compound, system, functional, remark, harmonic normal-mode frequency [cm^-1]
α-cristobalite SiO2(101) with 4.9 single silanols per nm², "loss peak (mostly the O-H stretch of weakly hydrogen-bonded OH bonded to Si; the higher in wavenumber of 2 such) in the infrared difference spectrum (after less before, reacting groups only, field normal to the surface, 20 cm-1 line width) of the step O-H* + GaMe3 → O-GaMe2* + CH4, 1.6 nm² cell", r2SCAN+rVV10, such values missed their lab check in r2SCAN+rVV10; the product may have lower forms, 3773